Computed values

Calculations on the neutral Naᵢ defect in Na₂SeO₄ (disodium selenate) in Fddd, no. 70 (vs. pure elements, 28 atoms/cell) with PBE+D3(BJ) (remark: doubtful: it includes the strain energy of another functional's geometry) yield an energy of formation of -0.14 eV.